We ran HSE06 ΔSCF on r2SCAN geometries on a Zn atom (neighbours O at 1.93, 2.01 and 2.04 Å; H at 1.64 Å; nearest metal Zn at 2.92 Å; 1.64 Å from the defect) at an O vacancy holding two H (charge +2; as one H on metal and a hydroxyl; the missing O was bonded to 4 Zn; nearest metals Zn at 1.8 Å, Zn at 2.1 Å, Zn at 2.7 Å, Zn at 2.9 Å and Ga at 3.5 Å) in In-Ga-Zn oxide (amorphous, 1:3:6 metal atomic ratio) (remark: not checked against measurements; a learned potential made the glass; without the cell's charged background, about 0.2 eV higher per unit of positive charge) and found that its ΔBE(Zn 2p) relative to the Zn mean in the defect-free film is 0.31 eV. We ran r2SCAN ΔSCF on a Zn atom (neighbours O at 1.98, 2.01, 2.10 and 2.38 Å; H at 1.78 Å; nearest metal Ga at 3.11 Å; 1.78 Å from the defect) at an O vacancy with one H 2.3 Å away (charge -1; as H on metal; the missing O was bonded to 1 In, 2 Ga and 1 Zn; the metals nearest to the vacant site are Ga at 1.6 Å, In at 1.7 Å, Ga at 2.5 Å, Zn at 2.6 Å and In at 3.7 Å) in amorphous In-Ga-Zn oxide (In:Ga:Zn = 1:2:1) (remark: not checked against measurements; a learned potential made the glass; metals trap two of the electrons, and in HSE06 such forms are almost never as stable as charge +1; without the cell's charged background, about 0.2 eV higher per unit of positive charge) and found that its ΔBE(Zn 2p) relative to the Zn mean in the defect-free film is 0.20 eV.